First-principles data

* marcasite-type FeSe2 (space group Pnnm), S on Se's site: r2SCAN with HSE06 band edges zero-phonon line for electron capture in charge state +1 1.26 eV, reorganization energy for electron capture by the q = +1 defect 0.17 eV, average phonon energy for electron capture in charge state +1 33 meV, lower limit on the Huang–Rhys factor for electron capture by a center of charge +1 5.2, configuration-coordinate crossing-point barrier for electron capture by the +1 charge state 1.76 eV, PL band maximum ħω_max for radiative capture of a CBM electron in charge state +1 1.09 eV
* MgGaMoO4 (110) surface (space group Imma, #74), a half-occupied layer of Ga termination above MgMoO4, from the bulk band edges: HSE06 VBM depth below vacuum 5.26 eV